Simulation summary

According to TASK, the oxygen vacancy complexed with nitrogen in the vicinity of the interface of amorphous Al$_{2}$O$_{3}$ with bixbyite-type In$_{2}$O$_{3}$(001) (0.0 Å into the bixbyite In2O3 from interface 1) (remark: one site in one model; the same calculation in HSE06 missed its lab check) has a transition level above valence band of bixbyite In2O3 (0/-1) of 1.14 eV.